Sc-substituted wurtzite GaN (8.33% cation-site substitution) ((0001) film at -1% biaxial strain, one quasi-random Ga44Sc4N48 cell) was studied in r2SCAN+rVV10, where its average Bader charge per Ga atom equals 1.66 e, its average Bader charge per Sc atom equals 1.89 e and its average Bader charge per N atom equals -1.68 e.

Lu-substituted GaN in the rocksalt structure (Lu cation-site fraction 8.33%) (stress-free, one quasi-random Ga44Lu4N48 cell) was studied in r2SCAN+rVV10, where its average Bader charge per Ga atom equals 1.74 e, its average Bader charge per Lu atom equals 2.00 e and its average Bader charge per N atom equals -1.76 e.

Dy-substituted GaN in the rocksalt structure (Dy cation-site fraction 33.3%) (stress-free, one quasi-random Ga32Dy16N48 cell) was studied in r2SCAN+rVV10, where its average Bader charge per Ga atom equals 1.60 e, its average Bader charge per Dy atom equals 1.94 e and its average Bader charge per N atom equals -1.72 e.

tetragonal ZrO$_2$:Ga,V (P42/nmc, 6.25% Ga and 6.25% V relative to all cations) (stress-free, one quasi-random Zr28Ga2V2O64 cell) was studied in r2SCAN+rVV10 (remark: the tetragonal cell is distorted, and is tetragonal only on average), where its average Bader charge per Ga atom equals 2.00 e, its average Bader charge per Zr atom equals 2.70 e, its average Bader charge per V atom equals 2.31 e and its average Bader charge per O atom equals -1.31 e.

calcium and hafnium co-doped GaN, rocksalt phase, at 4.17% and 4.17% of the cation sites, respectively (stress-free, one quasi-random Ga44Ca2Hf2N48 cell) was studied in r2SCAN+rVV10, where its average Bader charge per Ga atom equals 1.74 e, its average Bader charge per Hf atom equals 2.46 e, its average Bader charge per Ca atom equals 1.43 e and its average Bader charge per N atom equals -1.75 e.

Hf$_{0.5}$Zr$_{0.5}$O$_2$ with the monoclinic P21/c structure, Ga acceptors on 6.25% of the cation sublattice, O-site vacancies (1.56%) providing charge compensation (clamped to the polar phase's (001) plane at -3% biaxial strain, in its own lowest orientation, one quasi-random Hf15Zr15Ga2O63 cell) was studied in r2SCAN+rVV10, where its average Bader charge per Ga atom equals 2.00 e, its average Bader charge per Hf atom equals 2.71 e, its average Bader charge per Zr atom equals 2.67 e and its average Bader charge per O atom equals -1.34 e.

Within r2SCAN+rVV10, Lu-substituted GaN in the rocksalt structure (Lu cation-site fraction 16.7%) (stress-free, one quasi-random Ga40Lu8N48 cell) is found to have an average Bader charge per Ga atom of 1.71 e, an average Bader charge per Lu atom of 1.99 e and an average Bader charge per N atom of -1.75 e.

Within r2SCAN+rVV10, layered hexagonal GaN doped with 8.33 cat% La, held flat (clamped to the wurtzite phase's (0001) plane at -1% biaxial strain, one quasi-random Ga44La4N48 cell) is found to have an average Bader charge per Ga atom of 1.65 e, an average Bader charge per La atom of 1.87 e and an average Bader charge per N atom of -1.67 e.